First-principles data

Task: estimate the B3LYP-D4/C-PCM with no outer waters result for the aqueous species Sn(NH3)4²⁺ (distorted seesaw, singlet).
Answer: shortest bond length from Sn to ammonia 2.319 Å and longest bond length from Sn to ammonia 2.490 Å